Task: estimate the GGA-PBE result for NiNa2F6 (space group Fm-3m).
Answer: Poisson's ratio (Hill) 0.294, longitudinal acoustic velocity (polycrystalline average) 3.858 km s⁻¹, transverse acoustic velocity v_T in polycrystalline form 2.082 km s⁻¹ and θ_D from elastic constants 297.2 K

Task: estimate the LDA result for HgMoTa2 (space group Fm-3m) (pressure: 8 GPa).
Answer: softest optical mode frequency at q = 0 (negative if unstable) 127.7 cm^-1

Q: What does GGA-PBE give for ordered CuIn0.5Ga0.5O2 (space group P-3m1)?
A: The bulk modulus B is 133 GPa.

Q: What does HSEsol give for SnPbSc2O6 (space group R-3)?
A: The calculated minimum direct energy gap is 4.543 eV.

Task: estimate the GGA-PBEsol result for ordered Sn0.3Si0.7 (space group Imm2).
Answer: volume per atom 23.9 Å^3/atom

Task: estimate the r²SCAN result for ordered AlP0.25As0.375Sb0.375 (space group P3m1) (-1.2% uniaxial strain parallel to [0001]).
Answer: mean lateral strain ε_lat 0.238 %

Q: What does GGA-PBEsol give for Ni8PtPd3 (space group C2/m)?
A: The net spin moment is 0.55 μ_B/atom.

Q: What does GGA-PBEsol give for Nb2CSb (space group P63/mmc) (on the lattice of Nb2CAs)?
A: The average DOS within approximately ±0.2 eV of the Fermi level is 0.405 states/eV per atom.

Q: What does PET-OMat-S (machine-learned potential) give for MgZnTe2 (space group P3m1) (-1% biaxial strain in the (0001) plane)?
A: The strain energy E_s is 1.529 meV per atom and the mean in-plane stress (negative in compression) is -0.803 GPa.

Q: What does PBE+U give for RbK2MnO3 (space group C2/m)?
A: The highest spin magnetic moment among all atomic sites is 3.750 Bohr magnetons.

Q: What does r²SCAN+rVV10 give for In2B3N3As2 (space group R3m) (pressure: 6 GPa)?
A: The volume per atom is 12.1 Å^3/atom.

Q: What does r²SCAN give for Ga2InN3 (space group Imm2)?
A: The heat of formation is -0.43 eV/atom.

Q: What does GGA-PBE give for BiMn2VO7 (space group Cm) (-2% biaxial strain in the (001) plane)?
A: The volume per atom is 12.3 Å^3/atom.

Task: estimate the GGA-PBEsol result for Bi4AsO4I (space group C2/m).
Answer: softest optical mode frequency at q = 0 (negative if unstable) -27.54 cm^-1

Task: estimate the GGA-PBEsol result for AlWTi (space group P-6m2) (pressure: 5 GPa).
Answer: lattice parameter a 4.453 Å, lattice constant c 2.640 Å, crystallographic density D_x 9.475 g/cm^3, nearest-neighbor distance averaged over all atoms 2.594 Å, shortest Ti–X distance (X in the first shell) 2.571 Å and maximum distance from Ti to its first-shell neighbors 2.890 Å

Task: estimate the GGA-PBE result for Al2Co2Er5 (space group Pbam).
Answer: heat of formation -0.35 eV/atom